Computed values

According to HSE06, a Ru_Si center in TaSi₂ in #153 (1 in 18) has an electronic density of states near the Fermi level (within about 0.4 eV) of 0.295 states/eV per atom.
At the HSEsol level, Pb₂AlTaO₆ in #225 shows a calculated largest energy gap near the Fermi level of 3.639 eV and a calculated ε(lowest unoccupied) − ε(highest occupied) of 3.639 eV.
According to HSE06, a Cu_Au center in Co₂AuS₄ in #141 (1 in 4) (remark: doubtful: it includes the strain energy of another functional's geometry) has a substitution energy E_sub of -0.81 eV.
At the HSEsol level, a Ni_Cu center in Ti₂Ta₂Ru₃Cu in #160 (1 in 4) shows an electronic density of states near the Fermi level (within about 0.4 eV) of 0.359 states/eV per atom.